DFT results

compound & symmetry & theory & incompressibility [GPa] \\
\hline
AlBe4Co & F-43m & r²SCAN & 161 \\
In10Ca9Si12O48 & F222 & r²SCAN & 141 \\